First-principles data

When CaCoN (space group P42/mmc) is calculated with r²SCAN, the ρ is 4.20 g/cc, the ΔE vs. competing phases is -21 meV atom⁻¹ and the cohesion energy is 4.58 eV per atom.